{"compound": "clean (001) surface of C54-phase TiSi2 compared with an amorphous SiO2 surface bearing 4.1 OH/nm²", "system": "initial uptake of (1,3-cyclohexadiene)(p-cymene)ruthenium with no inhibitor, at 10 Pa precursor", "method": "transition-state theory on rev-vdW-DF2//r2SCAN+rVV10 (no better than guessing on published processes)", "remark": "this method missed its lab check on sticking probabilities; first steps on ideal surfaces, not a film's selectivity; one patch of a glass that a learned potential made; the limits are for a further step that takes 1 s or no time; the slab has a lower form; this approach missed its lab check on selectivity; uptake on SiO2 may be too low; uptake on TiSi2(001) may be too high", "lower bound on log₁₀(r_TiSi2(001)/r_SiO2) at 150 °C": 3.1, "lower bound on log₁₀(r_TiSi2(001)/r_SiO2) at 250 °C": 3.9, "lower bound on log₁₀(r_TiSi2(001)/r_SiO2) at 350 °C": 4.4, "upper limit of log10 of the uptake rate on TiSi2(001) over that on SiO2 at 150 °C": 9.8, "upper limit of log10 of the uptake rate on TiSi2(001) over that on SiO2 at 250 °C": 11.8, "upper limit of log10 of the uptake rate on TiSi2(001) over that on SiO2 at 350 °C": 12.4}